First-principles data

| Crystal | System | Method | Remark | Infrared intensity I<sub>⊥</sub> (per cell, field perpendicular to the surface plane) [km/mol] |
|---|---|---|---|---|
| (101) surface of α-cristobalite SiO<sub>2</sub> with 4.9 Q³ silanols/nm² | band of the C-C stretch of CH bonded to two C and Mg (the lower in wavenumber of 2 such; one mode per cell) at the reacting site after the step O-SiMe3* + MgCp2 → O-Mg(C5H5)* + Si(C5H5)Me3 (earlier: SiMe3(NMe2) binds at O-H and loses NMe2 as HNMe2), 1.6 nm² cell | rev-vdW-DF2 | not checked against measurements; the product may have lower forms | 0.2 |